{"compound": "adsorbate-free rutile-type SnO2(110)", "system": "ordered monolayer of the carboxylic acid C19H38O2 (R-COOH → RCOO* + H*, R = octadecyl, H* on a surface anion)", "method": "BEEF-vdW on rev-vdW-DF2 geometries", "remark": "this kind of calculation missed its lab check; sensitive to the slab's thickness; at one density or more, not every molecule is bonded to the surface; at one density or more, protons moved, so the layer isn't quite the equation's product", "packing density with the lowest energy per molecule (out of 2.33, 3.11 and 4.66) [molecules/nm²]": 2.33}
{"compound": "bare Al(111)", "system": "ordered monolayer of the phosphonic acid C11H25O3P (R-PO(OH)2 → RPO3H* + ½ H2, R = undecyl)", "method": "r2SCAN+rVV10 on rev-vdW-DF2 geometries", "remark": "this kind of calculation missed its lab check", "packing density with the lowest energy per molecule (out of 3.63, 4.15 and 4.84) [molecules/nm²]": 4.84}
{"compound": "bare Rh(111)", "system": "ordered monolayer of the phosphonic acid C12H27O3P (R-PO(OH)2 → RPO3* + H2, R = dodecyl)", "method": "optB88-vdW on rev-vdW-DF2 geometries", "remark": "this kind of calculation missed its lab check", "packing density with the lowest energy per molecule (out of 3.22, 4.02 and 4.6) [molecules/nm²]": 4.02}
{"compound": "bare Ni(111)", "system": "ordered monolayer of the phosphonic acid C2H7O3P (R-PO(OH)2 → RPO3H* + ½ H2, R = ethyl)", "method": "BEEF-vdW on rev-vdW-DF2 geometries", "remark": "this kind of calculation missed its lab check", "packing density with the lowest energy per molecule (out of 3.21, 3.85 and 4.81) [molecules/nm²]": 3.21}
{"compound": "bare TiN(100) surface", "system": "ordered monolayer of the thiol C7H8S (R-SH → RS* + ½ H2, R = benzyl)", "method": "r2SCAN+rVV10 on rev-vdW-DF2 geometries", "remark": "this kind of calculation missed its lab check", "packing density with the lowest energy per molecule (out of 3.2, 3.74 and 4.48) [molecules/nm²]": 3.74}
{"compound": "bare WC(0001), ending in W", "system": "ordered monolayer of the carboxylic acid C13H26O2 (R-COOH → RCOO* + ½ H2, R = dodecyl)", "method": "rev-vdW-DF2", "remark": "this kind of calculation missed its lab check; at one density or more, a carboxylate has bent over, and binds through its carbon too", "packing density with the lowest energy per molecule (out of 3.9, 4.55 and 5.47) [molecules/nm²]": 5.47}
{"compound": "pristine (-111) facet of monoclinic-phase ZrO2", "system": "ordered monolayer of the carboxylic acid C12H24O2 (R-COOH → RCOO* + H*, R = undecyl, H* on a surface anion)", "method": "rev-vdW-DF2", "remark": "this kind of calculation missed its lab check", "packing density with the lowest energy per molecule (out of 2.25 and 4.51) [molecules/nm²]": 2.25}
{"compound": "bare W(110) surface", "system": "ordered monolayer of the carboxylic acid C12H25NO2 (R-COOH → RCOO* + ½ H2, R = 11-aminoundecyl)", "method": "r2SCAN+rVV10 on rev-vdW-DF2 geometries", "remark": "this kind of calculation missed its lab check; at one density or more, a carboxylate has bent over, and binds through its carbon too", "packing density with the lowest energy per molecule (out of 3.54, 4.04 and 4.72) [molecules/nm²]": 3.54}
{"compound": "bare Ta(110)", "system": "ordered monolayer of the alkyne C12H5F17 (R-C≡CH → RCC* + ½ H2, R = 1H,1H,2H,2H-perfluorodecyl)", "method": "rev-vdW-DF2", "remark": "this kind of calculation missed its lab check", "packing density with the lowest energy per molecule (out of 2.61, 3.26 and 3.72) [molecules/nm²]": 3.26}
{"compound": "bare RuAl(110) surface", "system": "ordered monolayer of the thiol C11H24OS (R-SH → RS* + ½ H2, R = 11-hydroxyundecyl)", "method": "optB88-vdW on rev-vdW-DF2 geometries", "remark": "this kind of calculation missed its lab check; r2SCAN+rVV10's magnetism here may be an artefact", "packing density with the lowest energy per molecule (out of 3.19, 3.99 and 5.32) [molecules/nm²]": 3.99}
{"compound": "bare tetragonal SrTiO3(001), SrO-ended", "system": "ordered monolayer of the phosphonic acid C10H6F17O3P (R-PO(OH)2 → RPO3H* + H*, R = 1H,1H,2H,2H-perfluorodecyl, H* on a surface anion)", "method": "optB88-vdW on rev-vdW-DF2 geometries", "remark": "this kind of calculation missed its lab check; at one density or more, protons moved, so the layer isn't quite the equation's product; at one density or more, includes a rearrangement of the surface", "packing density with the lowest energy per molecule (out of 1.65, 2.2 and 3.3) [molecules/nm²]": 1.65}
{"compound": "adsorbate-free rutile-type GeO2(110)", "system": "ordered monolayer of the amine C18H39N (R-NH2 → RNH2*, R = octadecyl)", "method": "optB88-vdW on rev-vdW-DF2 geometries", "remark": "this kind of calculation missed its lab check; sensitive to the slab's thickness; at one density or more, not every molecule is bonded to the surface", "packing density with the lowest energy per molecule (out of 2.8, 3.74 and 4.2) [molecules/nm²]": 2.80}
{"compound": "pristine (001) facet of monoclinic-phase HfO2", "system": "ordered monolayer of the carboxylic acid C13H23F3O2 (R-COOH → RCOO* + H*, R = 12,12,12-trifluorododecyl, H* on a surface anion)", "method": "rev-vdW-DF2", "remark": "this kind of calculation missed its lab check; at one density or more, includes a rearrangement of the surface", "packing density with the lowest energy per molecule (out of 2.53 and 3.79) [molecules/nm²]": 2.53}
{"compound": "bare Mo(110) surface", "system": "ordered monolayer of the carboxylic acid C8H8O2 (R-COOH → RCOO* + ½ H2, R = benzyl)", "method": "BEEF-vdW on rev-vdW-DF2 geometries", "remark": "this kind of calculation missed its lab check; at one density or more, a carboxylate has bent over, and binds through its carbon too", "packing density with the lowest energy per molecule (out of 3.58, 4.09 and 4.77) [molecules/nm²]": 4.09}
{"compound": "bare GaN(10-10) surface", "system": "ordered monolayer of the carboxylic acid C8H8O2 (R-COOH → RCOO* + H*, R = benzyl, H* on a surface anion)", "method": "r2SCAN+rVV10 on rev-vdW-DF2 geometries", "remark": "this kind of calculation missed its lab check", "packing density with the lowest energy per molecule (out of 2.43, 3.04 and 4.06) [molecules/nm²]": 2.43}
{"compound": "bare Ir(111) surface", "system": "ordered monolayer of the phosphonic acid C18H39O3P (R-PO(OH)2 → RPO3H* + ½ H2, R = octadecyl)", "method": "rev-vdW-DF2", "remark": "this kind of calculation missed its lab check; at one density or more, a proton has passed between the heads, so the equation gives their average form", "packing density with the lowest energy per molecule (out of 3.93, 4.49 and 5.24) [molecules/nm²]": 3.93}
{"compound": "bare Ru(10-10) surface", "system": "ordered monolayer of the thiol C8H18S (R-SH → RS* + ½ H2, R = octyl)", "method": "optB88-vdW on rev-vdW-DF2 geometries", "remark": "this kind of calculation missed its lab check", "packing density with the lowest energy per molecule (out of 3.49 and 4.36) [molecules/nm²]": 4.36}
{"compound": "bare Pd(111)", "system": "ordered monolayer of the amine C18H39N (R-NH2 → RNH2*, R = octadecyl)", "method": "rev-vdW-DF2", "remark": "this kind of calculation missed its lab check; r2SCAN+rVV10's magnetism here may be an artefact", "packing density with the lowest energy per molecule (out of 3.81, 4.36 and 5.09) [molecules/nm²]": 3.81}
{"compound": "bare AlN(10-10) surface", "system": "ordered monolayer of the thiol C6HF5S (R-SH → RS* + H*, R = pentafluorophenyl, H* on a surface anion)", "method": "BEEF-vdW on rev-vdW-DF2 geometries", "remark": "this kind of calculation missed its lab check", "packing density with the lowest energy per molecule (out of 2.59, 3.24 and 4.32) [molecules/nm²]": 2.59}